Compound & Space group & Case & Theory & Remark & Result \\
\hline
Pb$_3$SeTe$_2$ & Immm, orthorhombic & (001) plane strained biaxially by +2% & LC-ωPBE & - & calculated lowest direct bandgap 4.412 eV \\
Sn$_7$STe$_6$ & R-3m, rhombohedral & - & HSE06 & doubtful: the gap is so narrow that the bands may be crossed or inverted & calculated band gap 0.12 eV \\
ZrTiPt & P4/nmm, tetragonal & - & PET-OMat-S (machine-learned potential) & without LO-TO splitting & top zone-centre optical mode 282 cm⁻¹ \\
BaSrSn & F-43m & - & LDA & - & ν$_{VRH}$ 0.305; polycrystalline longitudinal sound velocity 3.089 km/s; speed of sound (shear waves, polycrystal) 1.637 km/s; Θ$_D$ (elastic) 155.5 K \\
Hg$_2$Zn$_3$S$_2$Se$_3$ & R3m, rhombohedral & in the Cd$_2$Zn$_3$S$_2$Se$_3$ lattice & r2SCAN & - & lowest optical phonon frequency at Γ (imaginary shown as negative) 19.26 cm⁻¹ \\
Ga3Al2BAs6 & P3m1 & -0.8% biaxial strain in the (0001) plane & HSE06 & - & calculated lowest direct bandgap 0.741 eV; energy difference ΔE with respect to the unstrained lattice 1.536 meV atom⁻¹; avg. in-plane stress (+ = tension) -1.456 GPa \\
HfTeSe2S2 & P-1 & - & rVV10 & without LO-TO splitting & top zone-centre optical mode 283 cm⁻¹ \\
LiRhS$_2$ & P-3m1, trigonal & - & B1WC & - & calculated band gap 1.91 eV \\
AgMn2InTe4 & I-42m & +1.5% biaxial strain in the (001) plane, other dimensions held & PBEsol & - & calculated lowest direct bandgap 1.054 eV \\
Cr3Ge & Pm-3n & -3% biaxial strain in the (001) plane, other dimensions held & PBEsol & - & lowest optical phonon frequency at Γ (imaginary shown as negative) 168.1 cm⁻¹ \\
Sr$_2$Ni$_2$In$_3$Sn$_3$ & C2, monoclinic & - & PBEsol & - & average volume per atom 23.8 Å³ per atom \\
TiZrGe$_2$As$_2$ & P4mm, tetragonal & - & r2SCAN & - & enthalpy of formation -0.69 eV atom⁻¹ \\
In$_2$Ga$_2$AlP$_5$ & R3m, rhombohedral & - & MS2 & doubtful: it includes the strain energy of another functional's geometry & enthalpy of formation -0.37 eV atom⁻¹ \\
ZrTiZn & P4/nmm & - & LDA & - & N(E) within ~0.2 eV of E$_F$ 1.174 states/eV per atom \\
Y$_6$NbS$_{12}$ & R-3, rhombohedral & - & r2SCAN & without LO-TO splitting & top zone-centre optical mode 396 cm⁻¹ \\
CaPbCdO$_2$Cl$_2$ & Cm, monoclinic & - & PBEsol & - & Θ$_D$ (elastic) 215.6 K \\
MoAl$_2$ & Cmmm, orthorhombic & - & HSE06 & - & average volume per atom 15.0 Å³ per atom \\
Ca$_3$IrC$_4$ & C2/m, monoclinic & - & r2SCAN & without LO-TO splitting & top zone-centre optical mode 1697 cm⁻¹ \\
CuAgCdSiS$_2$Te$_2$ & C2, monoclinic & - & r2SCAN & - & enthalpy of formation -0.38 eV atom⁻¹ \\
K$_2$Li$_2$SnTe$_4$ & C222, orthorhombic & - & r2SCAN & - & average volume per atom 35.2 Å³ per atom \\
B$_4$P$_2$AsSb & R3m, rhombohedral & - & vdW-DF2 & - & m$_e$* 0.34 mₑ \\
ZnAlBSe4 & I-4 & - & PBEsol & - & lowest optical phonon frequency at Γ (imaginary shown as negative) 82.62 cm⁻¹; orientationally averaged electronic relative permittivity ε$_r$,∞ 6.996; long-wavelength refractive index n$_∞$ averaged over polarisation directions 2.645; n$_e$ − n$_o$ 0.015 \\
TiSi2C3 & Pmm2 & - & PBEsol & - & lowest optical phonon frequency at Γ (imaginary shown as negative) 127.1 cm⁻¹ \\
Mg$_2$SnGeAs$_4$ & I-4, tetragonal & - & r2SCAN & - & enthalpy of formation -0.39 eV atom⁻¹ \\